Simulation summary

With DD-PBE0 on HSE06 geometries, we obtain for Ge on Al's site next to interstitial O in α-Al2O3 (space group R-3c) (charge 0, spin 1/2, about C1 symmetry, nucleus: Al with 6 O at 1.82 to 2.13 Å, 1.85 Å from the atom with the most spin) (remark: this charge is never the stable one) a quadrupole coupling constant C_Q(²⁷Al) of -9.07 MHz and an atomic spin population (Voronoi partitioning) of -0.005 electrons.